Simulation summary

At the HSE06 level, tetragonal HfO₅W (P4/nmm, tetragonal) shows a calculated VBM–CBM gap of 4.01 eV.
At the PBE level, MnCo6ZnH2 (Fm-3m) shows a volume of 9.3 Å^3/atom.
At the PBE level, cubic LuPd₂Zn (Fm3̄m, cubic) shows a density of 10.75 g/cm3, an energy relative to competing phases of 17 meV per atom, a cohesive energy (E_coh) of 3.92 eV/atom and a D(EF) of 0.52 per eV per atom.
According to PBEsol, monoclinic Te₃Ti₅Tl (Cm, monoclinic) has a volume of 20.8 Å^3/atom.
At the PBE level, rhombohedral N₄Si₃ (R3c, rhombohedral) shows a magnetization M of 0.00 μ_B/atom.
According to r2SCAN+U, triclinic Fe₂HfLuO₆ (P1, triclinic) has a density of 7.93 g/cm3 and an energy relative to competing phases of 95 meV per atom.
At the r²SCAN level, monoclinic AsCoRuSb₃ (C2/m, monoclinic) shows an E_f of -0.20 eV/atom.
According to r²SCAN, cubic MgMnN₂ (Fd3̄m, cubic) has an E_f of -0.85 eV/atom.